Simulation summary

Task: estimate the QSGW result for Ba2SrBi2 [P-3m1].
Answer: calculated band-gap energy 0.7 eV